Simulation summary

PBEsol predicts that orthorhombic Au2InAl3 (space group Fmm2) has a density of states within about 0.2 eV of the Fermi energy of 0.354 states/eV per atom.